Compound; Case; Method; Remark; Bader charge of the kicked Si (before the kick) [e]; Mean Bader charge of the Si bonded to it (before the kick) [e]
chlorine-terminated silicon (100)-(2×1) with singly capped dimer atoms and 0.8 × 10¹⁴ cm⁻² of fluorine in place of chlorine; recoil ejection of SiF from the surface, kick along the outward normal to the group SiF as a whole, which has 3 Si-Si bonds to the surface and whose Si lies 1.95 Å below the highest atom, 1.18 nm² cell at 0 K; r2SCAN; Bader's method divides the host's own bonds unreliably; 0.83; 0.26